Calculated properties

When Ar diffusion along the Σ5 (210)[001] symmetric tilt grain boundary in fcc Rh is calculated with r²SCAN (remark: this method missed its lab check; may depend on the cell's width), the activation energy in the easiest direction minus the bulk's is -0.57 eV and the activation energy in the easiest direction minus the bulk's, plus the segregation energy is -2.90 eV. When Be migration along the Ti-terminated Rh(111)/TiN(111) coincidence interface (near-coincidence 16:13 cell, rotated through 13.9°, TiN layer under -0.4% and -0.4% in-plane strain) is calculated with GGA-PBEsol (remark: the same calculation in r2SCAN missed its lab check; an idealized interface; metastable, as the host can rebuild around the defect), the activation energy in the easiest direction minus the bulk's is -0.52 eV and the activation energy in the easiest direction minus the bulk's, plus the segregation energy is -0.61 eV. When Ga diffusion along the [1-210] symmetric tilt boundary with a (10-12) boundary plane in hcp Ru is calculated with r²SCAN (remark: this method missed its lab check; may depend on the cell's width), the activation energy in the easiest direction minus the bulk's is -1.15 eV and the activation energy in the easiest direction minus the bulk's, plus the segregation energy is -1.79 eV. When intergranular diffusion of Zr along the Σ5 (210)[001] symmetrical tilt boundary in fcc Cu is calculated with GGA-PBEsol (remark: the same calculation in r2SCAN missed its lab check; may depend on the cell's width), the activation energy in the easiest direction minus the bulk's is 0.10 eV and the activation energy in the easiest direction minus the bulk's, plus the segregation energy is -1.40 eV. We ran r²SCAN on Ru diffusion along the coincidence interface of Ir(111) with Ti-terminated TiN(111) (matched at 16:13 surface cells, rotated by 13.9°, TiN strained by 0.8% and 0.8%) (remark: this method missed its lab check; an idealized interface; metastable, as the host can rebuild around the defect; not relaxed in its magnetic state) and found that its activation energy in the easiest direction minus the bulk's is -0.35 eV and its activation energy in the easiest direction minus the bulk's, plus the segregation energy is -0.31 eV.